r2SCAN predicts that AgAl2Cr in #123 has a density of 5.88 g/cm^3, an energy relative to competing phases of 84 meV atom⁻¹, a cohesive energy of 3.47 eV per atom and a DOS at the Fermi level of 0.24 per eV per atom. r2SCAN predicts that Cr5Ge in #131 has a density of 7.72 g/cm^3, an energy relative to competing phases of 197 meV atom⁻¹, a cohesive energy of 3.36 eV per atom and a DOS at the Fermi level of 0.81 per eV per atom.